DFT results

1. Ba4AgIn in P4/mmm, (101) surface, 15.9 Å film: r2SCAN+SOC WF 2.25 eV
2. MgY2Sc in P4mm, (110) surface, 14.9 Å film: r2SCAN+D3(BJ)-ATM WF 3.19 eV
3. IrRhAl4, film, in (010) orientation,, about 7 Å thick, orientation given in the ordered crystal's axes, with cobalt in place of the outermost aluminum: DFT-HSE06 WF 4.38 eV
4. Ir3Rh in I4/mmm, (100) surface, 5.7 Å film: HISS WF 5.38 eV
5. Ti2Rh3, film, in (001) orientation,, approx. thickness 8 Å, Ni instead of the outermost Rh: DFT (LDA) WF 5.29 eV
6. YPt2Sn in P63/mmc, (10-10) surface, 11.7 Å film: r2SCAN+rVV10+SOC WF 3.86 eV
7. Co3Si in No. 140, (101)-oriented surface, 4.0-Å-thick slab: DFT-HSE06 (remark: doubtful) WF 4.57 eV
8. MoNiAu2 in No. 99, (110)-oriented surface, 5.8-Å-thick slab: DFT-r2SCAN WF 4.81 eV
9. NiAuSn4 in P21/c, (001) surface, 13.2 Å film: DFT-r2SCAN WF 4.44 eV
10. CaMg2Cu4, (100) film, about 13 Å thick (on the ordered crystal's own axes), with Li for the outermost Cu: DFT-HSE06 WF 2.92 eV
11. Ta3Mo4 in R-3m, (0001) surface, 13.0 Å film: DFT-HSE06 WF 3.91 eV
12. Au2In3, film, in (0001) orientation,, thickness ≈ 13 Å: DFT (LDA) WF 3.94 eV
13. Ca2LaIr in No. 62, (110)-oriented surface, 8.9-Å-thick slab: DFT-HSE06 WF 2.76 eV
14. Zr5MoRh4 in No. 123, (101)-oriented surface, 12.9-Å-thick slab: HSE12s WF 3.89 eV
15. Sc4NS in No. 12, (010)-oriented surface, 8.4-Å-thick slab: BEEF-vdW WF 3.27 eV
16. NbMnCoGa, (110) film, about 10 Å thick, with Ni for the outermost Co: DFT-PBEsol WF 4.57 eV